Crystal	Case	Functional	Remark	Result
Pca2₁ ZrO2 with 12.5% Yb on cation sites, compensated by vacancies on 3.12% of O sites	stress-free, single Zr28Yb4O62 special quasirandom structure, lowest-barrier path found without constraints for polarization reversal in 32 formula units	LDA	not checked against measurements	energy barrier for polarization reversal 1.6 meV per formula unit
Ca and Si co-doped wurtzite AlN (8.33% and 8.33% of cation sites, respectively)	(0001) film with εxx = εyy = +1% in the film plane, one Al40Ca4Si4N48 SQS supercell, all dipoles reversed together via the layered hexagonal structure	r2SCAN+rVV10	not checked against measurements	energy barrier for polarization reversal 391.7 meV per formula unit; energy difference between the reversed and initial states at fixed dopant positions 2.3 meV per formula unit; ferroelectric polarization Ps along c, half of the total reversal 2P_s 128.1 μC/cm2
Zn and Mo co-doped wurtzite GaN (6.25% and 2.08% of cation sites, respectively)	stress-free, single Ga44Zn3MoN48 special quasirandom structure, lowest-barrier path found without constraints for polarization reversal in 48 formula units	r²SCAN	not checked against measurements	energy barrier for polarization reversal 104.0 meV per formula unit
wurtzite GaN with In on 33.3% of the cation sites	(0001) film at -3% biaxial strain, one quasi-random Ga32In16N48 cell, uniform polarization reversal through the layered hexagonal structure	HSE06 on r2SCAN+rVV10 geometries	not checked against measurements	energy barrier for polarization reversal 607.5 meV per formula unit
Y,Ta-codoped polar orthorhombic Hf0.5Zr0.5O2 (Pca2₁) with 3.12% Y and 3.12% Ta on the cation sites	all stresses relaxed to zero, one SQS model Hf15Zr15YTaO64, homogeneous (not domain-wall) switching with polar and spacer layers swapped	HSE06 on r2SCAN+rVV10 geometries	not checked against measurements; may be too low, as this method's own top may lie elsewhere; another path to the same state is lower	energy barrier for polarization reversal 43.2 meV per formula unit
Ca and Hf co-doped wurtzite GaN (4.17% and 4.17% of cation sites, respectively)	stress-free, single Ga44Ca2Hf2N48 special quasirandom structure, lowest-barrier path found without constraints for polarization reversal in 48 formula units	HSE06 on r2SCAN+rVV10 geometries	not checked against measurements	energy barrier for polarization reversal 98.9 meV per formula unit
wz-ZnO with a cation-site Mg concentration of 50%	(0001) film with εxx = εyy = -3% in the film plane, one Zn24Mg24O48 SQS supercell, all dipoles reversed together via the layered hexagonal structure	r2SCAN+rVV10	not checked against measurements	energy barrier for polarization reversal 372.8 meV per formula unit; energy difference between the reversed and initial states at fixed dopant positions -0.1 meV per formula unit
Pca2₁ ZrO2 with 3.12% Sr on cation sites, compensated by vacancies on 1.56% of O sites	0 GPa, one Zr31SrO63 quasirandom supercell, spatially uniform +P to −P switching, tetragonal pathway	GGA-PBEsol	not checked against measurements	energy barrier for polarization reversal 35.9 meV per formula unit; energy difference between the reversed and initial states at fixed dopant positions 22.4 meV per formula unit; ferroelectric polarization Ps along c, half of the total reversal 2P_s 48.8 μC/cm2
wz-AlN with a cation-site Gd concentration of 33.3%	(0001) film with εxx = εyy = +3% in the film plane, one Al32Gd16N48 SQS supercell, all dipoles reversed together via the layered hexagonal structure	r²SCAN	not checked against measurements	energy barrier for polarization reversal 236.7 meV per formula unit; energy difference between the reversed and initial states at fixed dopant positions 1.2 meV per formula unit
Pca2₁ ZrO2 with 9.38% Zn on cation sites, compensated by vacancies on 4.69% of O sites	stress-free, single Zr29Zn3O61 special quasirandom structure, lowest-barrier path found without constraints for polarization reversal in 32 formula units	HSE06 on r2SCAN+rVV10 geometries	not checked against measurements	energy barrier for polarization reversal 46.9 meV per formula unit
wurtzite AlN with La on 25% of the cation sites, with the dopants filling adjacent basal planes in turn	stress-free, Al36La12N48 cell, lowest unconstrained path found for polarization reversal in 48 formula units	HSE06 on r2SCAN+rVV10 geometries	not checked against measurements; the path passes a structure below both polar states	energy barrier for polarization reversal 79.0 meV per formula unit
Pca2₁ HfO2 with 3.12% Mg on cation sites, compensated by vacancies on 1.56% of O sites	-3% biaxially strained (001) film, disorder represented by a single Hf31MgO63 SQS, concerted polarization flip along the tetragonal pathway	LDA	not checked against measurements	energy barrier for polarization reversal 62.5 meV per formula unit; energy difference between the reversed and initial states at fixed dopant positions 12.8 meV per formula unit; ferroelectric polarization Ps along c, half of the total reversal 2P_s 60.4 μC/cm2
wurtzite GaN with Y on 8.33% of the cation sites	(0001) film at 0% biaxial strain, one quasi-random Ga44Y4N48 cell, uniform polarization reversal through the layered hexagonal structure	LDA	not checked against measurements	energy barrier for polarization reversal 505.9 meV per formula unit; energy difference between the reversed and initial states at fixed dopant positions 0.3 meV per formula unit
Pca2₁ ZrO2 with 6.25% Al on cation sites, compensated by vacancies on 1.56% of O sites	-1% biaxially strained (111) film, disorder represented by a single Zr30Al2O63 SQS, concerted polarization flip, polar and spacer layers exchanging roles	HSE06 on r2SCAN+rVV10 geometries	not checked against measurements; the polar phase is strongly distorted	energy barrier for polarization reversal 18.0 meV per formula unit
wurtzite Al0.67Sc0.33N:Si with 12.5% cation-site substitution and 4.17% of cation sites vacant for charge compensation	stress-free, single Al24Sc16Si6N48 special quasirandom structure, lowest-barrier path found without constraints for polarization reversal in 48 formula units	GGA-PBEsol	not checked against measurements	energy barrier for polarization reversal 36.3 meV per formula unit
polar o-Hf0.5Zr0.5O2 with 6.25% of the cations replaced by Ti	(001) epitaxial film, -3% biaxial strain, alloy modeled by one Hf15Zr15Ti2O64 SQS, polarization reversal of 32 formula units along the lowest path found without constraints	r2SCAN+rVV10	not checked against measurements; the path passes a structure below both polar states	energy barrier for polarization reversal 26.6 meV per formula unit
polar orthorhombic (Pca21) ZrO2 with Ba on 3.12% of the cation sites and compensating vacancies on 1.56% of the O sites	(111) film at +1% biaxial strain, one quasi-random Zr31BaO63 cell, uniform polarization reversal with oxygen crossing the cation planes, through Pbcm	r2SCAN+rVV10	not checked against measurements	energy barrier for polarization reversal 132.5 meV per formula unit; energy difference between the reversed and initial states at fixed dopant positions 1.6 meV per formula unit; ferroelectric polarization Ps along c, half of the total reversal 2P_s 65.2 μC/cm2; out-of-plane component of the spontaneous polarization (Ps) 37.5 μC/cm2
Ga,Ta-codoped polar orthorhombic Hf0.5Zr0.5O2 (Pca2₁) with 6.25% Ga and 6.25% Ta on the cation sites	0 GPa, one Hf14Zr14Ga2Ta2O64 quasirandom supercell, spatially uniform +P to −P switching, tetragonal pathway	r²SCAN	not checked against measurements	energy barrier for polarization reversal 37.1 meV per formula unit; energy difference between the reversed and initial states at fixed dopant positions 2.7 meV per formula unit; ferroelectric polarization Ps along c, half of the total reversal 2P_s 47.0 μC/cm2
wz-AlN with a cation-site B concentration of 4.17%	σ = 0, Al46B2N48 SQS (one configuration), homogeneous P reversal, wurtzite → h-BN-like → inverted wurtzite	LDA	not checked against measurements	energy barrier for polarization reversal 223.7 meV per formula unit; energy difference between the reversed and initial states at fixed dopant positions 0.0 meV per formula unit
Pca2₁ HfO2 with 3.12% Cd on cation sites, compensated by vacancies on 1.56% of O sites	zero pressure, single Hf31CdO63 SQS realization, uniform (no nucleation or domain walls) switching via Pbcm with through-plane O displacement past the cations	LDA	not checked against measurements	energy barrier for polarization reversal 163.3 meV per formula unit; energy difference between the reversed and initial states at fixed dopant positions 0.0 meV per formula unit; ferroelectric polarization Ps along c, half of the total reversal 2P_s 65.6 μC/cm2
polar o-ZrO2 with 6.25% of the cations replaced by Ge	ε = +2% (biaxial), (001) film, Zr30Ge2O64 SQS supercell, uniform P reversal, oxygen moving across the cation planes via a Pbcm structure	HSE06 on r2SCAN+rVV10 geometries	not checked against measurements	energy barrier for polarization reversal 240.5 meV per formula unit
Mg and Ti co-doped wurtzite AlN (8.33% and 8.33% of cation sites, respectively)	stress-free, single Al40Mg4Ti4N48 special quasirandom structure, lowest-barrier path found without constraints for polarization reversal in 48 formula units	r²SCAN	not checked against measurements	energy barrier for polarization reversal 76.0 meV per formula unit
Pca2₁ ZrO2 with 6.25% Nd on cation sites, compensated by vacancies on 1.56% of O sites	stress-free, single Zr30Nd2O63 special quasirandom structure, lowest-barrier path found without constraints for polarization reversal in 32 formula units	r2SCAN+rVV10	not checked against measurements	energy barrier for polarization reversal 28.7 meV per formula unit
polar o-ZrO2 with 6.25% of the cations replaced by Si	-1% biaxially strained (001) film, disorder represented by a single Zr30Si2O64 SQS, concerted polarization flip, polar and spacer layers exchanging roles	HSE06 on r2SCAN+rVV10 geometries	not checked against measurements	energy barrier for polarization reversal 14.7 meV per formula unit